clean (0001)-oriented α-Al2O3 surface, Cl atom (bonded to Al of the surface) of the adsorbed product of the step BCl3 → BCl2* + Cl*, at a coverage of 0.73/nm² | PBEsol ΔSCF on r2SCAN+rVV10 geometries (remark: its lab check passed, but had no case like this; the product may have lower forms) | Cl 2p3/2 binding energy (referenced to the vacuum level of the adsorbate-free surface, calibrated to one measured line) 203.27 eV
aminated monoclinic HfO2(001) (bridging NH2: 3.8 nm⁻², bridging OH: 3.8 nm⁻²), Cl atom (bonded to B; accepting an H bond from N; one of 2 alike) of intact adsorbed BCl3, at a coverage of 0.95/nm² | PBEsol ΔSCF on r2SCAN+rVV10 geometries (remark: its lab check passed, but had no case like this; the surface is metastable, as it has a lower form) | Cl 2p3/2 binding energy (referenced to the vacuum level of the adsorbate-free surface, calibrated to one measured line) 203.52 eV
pristine Rh(111), Cl atom (in Cl2Si; bonded to Si, and to Rh of the surface) of reacted SiHCl3 (split into Cl2Si (on Rh), H (on Rh) and Cl (on Rh)), at a coverage of 1.01/nm² | RPBE ΔSCF on r2SCAN+rVV10 geometries (remark: its lab check passed, but had no case like this; other products may be lower) | E_B(Cl 2p3/2) (E_F = 0, calibrated to one experimental line) 198.81 eV
Si(111):Cl with a single Cl on every topmost Si atom, surface Cl atom (bonded to Si of the adsorbate; 3.0 Å above the adsorbate-free surface's top heavy atom) beside reacted Si2H6 (split into SiH3 (on Si) and ClH3Si (with Cl from the slab, with no bond to the surface)), at a coverage of 0.87/nm² | r2SCAN ΔSCF on r2SCAN+rVV10 geometries (remark: its lab check passed, but had no case like this; other products may be lower) | Cl 2p3/2 binding energy (referenced to the vacuum level of the adsorbate-free surface, calibrated to one measured line) 205.23 eV
bare wurtzite ZnO(10-10), Cl atom (bonded to Hf, and to Zn of the surface; one of 4 alike) of intact adsorbed HfCl4, coverage 0.75 per nm² | HSE06 ΔSCF on r2SCAN+rVV10 geometries (remark: its lab check passed, but had no case like this) | Cl 2p3/2 binding energy (referenced to the vacuum level of the adsorbate-free surface, calibrated to one measured line) 204.37 eV